{"formula": "hexagonal In2Pt3", "sg": "P6_3/mmc", "case": "antimony replacing indium (Sb_In) (site 3 of 3), 1 in 16", "xc": "PET-OMat-S (machine-learned potential)", "energy of substitution [eV]": 0.47}
{"formula": "hexagonal Al6Sr5", "sg": "P-6m2", "case": "barium replacing strontium (Ba_Sr) (14-fold site), 1 in 20", "xc": "OFR2", "remark": "doubtful: it includes the strain energy of another functional's geometry", "energy of substitution [eV]": 0.05}
{"formula": "Sc4RuCu2Ga", "sg": "R-3m", "case": "Si substituting for Ga, 1 in 4", "xc": "PET-OMAD-S (machine-learned potential)", "energy of substitution [eV]": -0.30}
{"formula": "orthorhombic Zn2CdMgO4", "sg": "Cmmm", "case": "chlorine replacing oxygen (Cl_O) (next to 2 Cd, 2 Mg and 2 Zn), 1 in 16", "xc": "hybrid DFT (HSE06)", "remark": "doubtful: it includes the strain energy of another functional's geometry", "energy of substitution [eV]": 3.76}
{"formula": "monoclinic GaIn6Sb7", "sg": "C2/m", "case": "zinc replacing indium (Zn_In) (site 1 of 3), 1 in 18", "xc": "hybrid DFT (HSE06)", "remark": "doubtful: it includes the strain energy of another functional's geometry", "energy of substitution [eV]": 0.34}
{"formula": "tetragonal CdLiCsTe2", "sg": "I-4m2", "case": "potassium replacing cesium (K_Cs), 1 in 9", "xc": "r²SCAN+SOC", "remark": "doubtful: it includes the strain energy of another functional's geometry", "energy of substitution [eV]": 0.39}
{"formula": "hexagonal ZrSe2", "sg": "P6_3/mmc", "case": "iodine replacing selenium (I_Se) (site 2 of 2), 1 in 24", "xc": "r²SCAN+D3(BJ)-ATM", "energy of substitution [eV]": -0.03}
{"formula": "monoclinic YKSiS4", "sg": "P2_1", "case": "hafnium replacing yttrium (Hf_Y), 1 in 4", "xc": "PET-OMat-S (machine-learned potential)", "energy of substitution [eV]": 1.98}
{"formula": "cubic MgO2", "case": "sodium replacing magnesium (Na_Mg), 1 in 16", "xc": "WC", "remark": "doubtful: it includes the strain energy of another functional's geometry", "energy of substitution [eV]": 3.99}
{"formula": "tetragonal GaCo4Se8", "sg": "I-4m2", "case": "sulfur replacing selenium (S_Se) (4-fold site), 1 in 16", "xc": "hybrid DFT (HSE06)", "energy of substitution [eV]": -0.16}
{"formula": "orthorhombic Ag2SiS3", "sg": "Cmc2_1", "case": "tin replacing silicon (Sn_Si), 1 in 6", "xc": "r²SCAN+rVV10", "energy of substitution [eV]": 0.98}
{"formula": "A15 AuV3", "case": "yttrium replacing gold (Y_Au), 1 in 8", "xc": "r²SCAN+D3(BJ)", "energy of substitution [eV]": 3.12}
{"formula": "CaIrFeGe2", "sg": "I-4m2", "case": "Cu substituting for Fe, 1 in 5", "xc": "hybrid DFT (HSE06)", "remark": "doubtful: it includes the strain energy of another functional's geometry", "energy of substitution [eV]": 0.11}
{"formula": "orthorhombic SnGa3Ni4Sr2", "sg": "C222", "case": "aluminum replacing gallium (Al_Ga) (4-fold site), 1 in 9", "xc": "DFT (r2SCAN)", "energy of substitution [eV]": -0.03}
{"formula": "FeCo2Ga", "sg": "Fm-3m", "case": "Sn substituting for Co, 1 in 16", "xc": "BEEF-vdW", "remark": "doubtful: it includes the strain energy of another functional's geometry", "energy of substitution [eV]": 2.41}
{"formula": "monoclinic Bi3SbSe3", "sg": "P2_1/m", "case": "arsenic replacing bismuth (As_Bi) (next to 1 Sb and 5 Se), 1 in 12", "xc": "r²SCAN+rVV10", "energy of substitution [eV]": 0.81}
{"formula": "WAl4", "sg": "Cm", "case": "Ta substituting for W (10-fold site), 1 in 6", "xc": "DFT (r2SCAN)", "energy of substitution [eV]": 0.19}
{"formula": "RuSn2", "sg": "I4/mcm", "case": "Ca substituting for Sn, 1 in 16", "xc": "DFT-PBEsol", "energy of substitution [eV]": -0.30}
{"formula": "hexagonal CuBaSi", "sg": "P-6m2", "case": "manganese replacing copper (Mn_Cu), 1 in 12", "xc": "DFT (r2SCAN)", "energy of substitution [eV]": 0.10}
{"formula": "Ba2CuO3", "sg": "Immm", "case": "Re substituting for Cu, 1 in 5", "xc": "DFT-PBEsol", "energy of substitution [eV]": -0.59}
{"formula": "cubic HInO2", "sg": "P2_13", "case": "thallium replacing indium (Tl_In), 1 in 8", "xc": "DFT (r2SCAN)", "energy of substitution [eV]": 2.73}
{"formula": "tetragonal Ta3HfC4", "sg": "I4/mmm", "case": "vanadium replacing tantalum (site 1 of 2), 1 in 12", "xc": "PET-OMat-S (machine-learned potential)", "energy of substitution [eV]": 0.76}
{"formula": "monoclinic PdHf2Si2", "sg": "C2/m", "case": "germanium replacing silicon (Ge_Si) (next to 5 Hf, 3 Pd and 1 Si), 1 in 12", "xc": "PET-OMAD-S (machine-learned potential)", "energy of substitution [eV]": 0.53}
{"formula": "CuIn", "sg": "P63/mmc", "case": "Ge substituting for In, 1 in 12", "xc": "PET-MAD-S 1.6 (machine-learned potential)", "energy of substitution [eV]": 0.41}